First-principles data

1. AgCeSi2 (Cmcm): r2SCAN meta-GGA density of states within about 0.2 eV of the Fermi level 1.262 states/eV per atom, spin polarisation near the Fermi level 57.83 %, largest spin moment on one atom 0.494 μB
2. Y2Cu8AlGa3 (P-4m2): r2SCAN meta-GGA volume 14.7 Å³/atom
3. (11-20) InAg4Au surface (P3m1), 8.9 Å thick film: SOGGA computed band gap 0.00 eV
4. Ge5Si11 (Cm), lead replacing silicon (site 11 of 11), 1 in every 22 substituted: r2SCAN meta-GGA substitution energy 1.31 eV
5. (001) WNb surface (P4/nmm), 6.5 Å thick film: PBEsol+DMFT largest lasting moment of a d shell in the paramagnet 0.282 μB, largest instantaneous moment of a d shell 1.776 μB, mass enhancement of the quasiparticles 1.143
6. Ga3InNAs3 (Pm), neutral missing arsenic atom (next to 2 Ga and 2 In), 32-atom supercell: r2SCAN meta-GGA mean outward shift of the defect site's first shell of neighbours -0.243 Å, largest shift of a host atom 0.987 Å
7. VWS3Se (P3m1): HSE06+D3(BJ) density of states within about 0.4 eV of the Fermi level 0.061 states/eV per atom, spin polarisation near the Fermi level 28.92 %, largest spin moment on one atom 1.123 μB
8. Bi3S4 (R-3m), sheet, 1 layer: r2SCAN+D3(BJ) density of states within about 0.2 eV of the Fermi level 0.311 states/eV per atom